First-principles data

L12 NbCo3 (space group Pm-3m) by DFT-PBEsol => unit cell dimension a 3.585 angstrom, crystal density 9.719 g/cm³, average nearest-neighbor distance 2.535 angstrom, average distance d_avg from Nb to the 12 nearest atoms 2.535 angstrom